{"formula": "TaV5W6", "case": "(001)-oriented film, about 13 Å thick ({110} on the underlying cubic axes), with Ti for the outermost V", "xc": "r2SCAN meta-GGA", "D(E) averaged from about 0.2 eV below to about 0.2 eV above E_F [states/eV per atom]": 0.900}
{"formula": "TlAlF4 (thallium tetrafluoroaluminate)", "sg": "No. 15", "case": "neutral missing F atom (v_{F}) (1-fold site), 24-atom cell", "xc": "r²SCAN+rVV10", "calculated maximum gap around the Fermi energy [eV]": 3.571, "calculated E_gap (HOMO-LUMO) [eV]": 0.000}
{"formula": "Cs2LiBiCl6", "sg": "No. 225", "case": "Bi-site Zr (Zr_{Bi}), 1 in 4", "xc": "DFT-LDA", "remark": "doubtful: it includes the strain energy of another functional's geometry", "substitution energy [eV]": -2.96}
{"formula": "Cs2LiBi", "sg": "No. 63", "xc": "r2SCAN meta-GGA", "cell length a [Å]": 11.89, "unit-cell parameter b [Å]": 9.014, "c [Å]": 6.883}
{"formula": "A15 Mo3Ir", "case": "Mo-site Ce (Ce_{Mo}), 1 in 24", "xc": "r²SCAN+SOC", "D(E) averaged from about 0.4 eV below to about 0.4 eV above E_F [states/eV per atom]": 1.010}
{"formula": "FeCoPt4Ni4", "sg": "No. 99", "case": "(110) surface, 7.5 Å film", "xc": "HISS", "remark": "doubtful: the cells may be in different spin or electronic states, so their differences needn't come from the stated change", "E_vac − E_F [eV]": 4.64}
{"formula": "Fe3Pt2", "case": "(001)-oriented film, about 9 Å thick ({100} on the underlying cubic axes), with Ru for the outermost Fe", "xc": "DFT (PBEsol)", "D(E) averaged from about 0.2 eV below to about 0.2 eV above E_F [states/eV per atom]": 1.429, "degree of spin polarisation around E_F [%]": -9.16, "largest atomic spin magnetic moment [Bohr magnetons]": 2.853}
{"formula": "Mg3ZnGe2O8", "sg": "No. 166", "xc": "vdW-DF-C09", "formation enthalpy [eV atom⁻¹]": -2.32}
{"formula": "SnSi5C6", "sg": "No. 115", "case": "Sn-site Ga (Ga_{Sn}), 1 in 4", "xc": "PET-OMAD-S (machine-learned potential)", "substitution energy [eV]": -0.80}
{"formula": "RbAuC2", "sg": "P4/mmm", "case": "(110) surface, 12.6 Å film", "xc": "HSE06 hybrid DFT", "calculated minimum direct band gap [eV]": 3.019}
{"formula": "HfFe4Ge2", "sg": "No. 136", "case": "(100) surface, 3.5 Å film", "xc": "r2SCAN meta-GGA", "E_vac − E_F [eV]": 4.31}
{"formula": "FeGe2 (iron digermanide)", "sg": "No. 140", "case": "(100) surface, 5.8 Å film", "xc": "DFT (PBEsol)", "E_vac − E_F [eV]": 4.54}
{"formula": "MoSeTe", "case": "Te-site P (P_{Te}) in a sheet, 1 in 12", "xc": "r2SCAN meta-GGA", "total magnetic moment per cell [Bohr magnetons]": 1, "largest atomic spin magnetic moment [Bohr magnetons]": 0.244}
{"formula": "Al2WO6", "sg": "No. 162", "case": "(11-20) surface, 9.5 Å film", "xc": "r2SCAN meta-GGA", "surface energy per unit area [J m-2]": 1.50}
{"formula": "Cd4ZnSeTe4", "sg": "No. 8", "case": "(010) surface, 6.7 Å film", "xc": "MS0", "calculated minimum direct band gap [eV]": 1.756}
{"formula": "Ti4Co3IrGe4", "sg": "No. 6", "xc": "DFT (PBEsol)", "formation enthalpy [eV atom⁻¹]": -0.70}
{"formula": "In4Ga4SSe7", "sg": "No. 8", "case": "neutral missing In atom (v_{In}) (site 2 of 4), 48-atom cell", "xc": "HISS", "remark": "doubtful", "total magnetic moment per cell [Bohr magnetons]": 1}
{"formula": "Pd2Zn3Al2", "sg": "No. 12", "xc": "BLYP", "D(E) averaged from about 0.2 eV below to about 0.2 eV above E_F [states/eV per atom]": 0.193}
{"formula": "ScCu4Sn", "sg": "No. 216", "xc": "GAM", "D(E) averaged from about 0.4 eV below to about 0.4 eV above E_F [states/eV per atom]": 0.559}
{"formula": "Ba2Ag4InSn3", "sg": "No. 21", "case": "Sn-site Al (Al_{Sn}) (5-fold site), 1 in 9", "xc": "r2SCAN meta-GGA", "substitution energy [eV]": 0.49}
{"formula": "Nb4Co3Ni3Al2", "sg": "No. 6", "xc": "optB88-vdW", "remark": "doubtful: it includes the strain energy of another functional's geometry", "formation enthalpy [eV atom⁻¹]": -0.33}
{"formula": "Zr4RuN2", "sg": "Cmcm", "case": "Hf substituting for Zr (next to 2 N and 2 Ru), 1 in 16", "xc": "BEEF-vdW", "remark": "doubtful: it includes the strain energy of another functional's geometry", "substitution energy [eV]": -0.04}
{"formula": "Tl2ZrF6", "sg": "No. 164", "case": "(10-10) surface, 5.3 Å film", "xc": "vdW-DF3-opt2", "remark": "doubtful: it includes the strain energy of another functional's geometry", "surface energy per unit area [J m-2]": 0.23}
{"formula": "Ag9Ga2Sn", "sg": "No. 123", "case": "Ag-site Pd (Pd_{Ag}) (site 2 of 4), 1 in 18", "xc": "WC", "remark": "doubtful", "D(E) averaged from about 0.4 eV below to about 0.4 eV above E_F [states/eV per atom]": 0.351}
{"formula": "2H-NbS2", "sg": "P63/mmc", "xc": "HSE12s", "D(E) averaged from about 0.4 eV below to about 0.4 eV above E_F [states/eV per atom]": 0.627}
{"formula": "LaGaAl2O6", "sg": "No. 2", "xc": "r2SCAN meta-GGA", "m_e* [m₀]": 0.45}
{"formula": "scheelite zirconium germanate", "case": "Ge-site Re (Re_{Ge}), 1 in 8", "xc": "DFT (PBEsol)", "total magnetic moment per cell [Bohr magnetons]": 1}
{"formula": "ZrNbGa", "sg": "No. 129", "xc": "WC", "remark": "doubtful: it includes the strain energy of another functional's geometry", "formation enthalpy [eV atom⁻¹]": -0.45}
{"formula": "In7P3As3Sb", "sg": "No. 44", "case": "neutral missing In atom (v_{In}) (site 5 of 7), 28-atom cell", "xc": "DFT (PBEsol)", "calculated E_gap (HOMO-LUMO) [eV]": 0.000}
{"formula": "4H-silicon carbide", "case": "(10-10) surface, 5.3 Å film, hydrogen-capped", "xc": "r2SCAN meta-GGA", "calculated band-gap energy [eV]": 3.59, "lab value": "bulk SiC (4H, P63mc): band gap = 3.2 eV (300 K)"}
{"formula": "RhPt3", "sg": "No. 166", "case": "(11-20) surface, 4.1 Å film", "xc": "MACE-MPA-0 (machine-learned potential)", "surface energy per unit area [J m-2]": 2.08}
{"formula": "ordered W0.75Mo0.25C", "sg": "No. 187", "case": "neutral missing C atom (v_{C}) (next to 3 Mo and 3 W), 32-atom cell", "xc": "r2SCAN meta-GGA", "D(E) averaged from about 0.4 eV below to about 0.4 eV above E_F [states/eV per atom]": 0.218}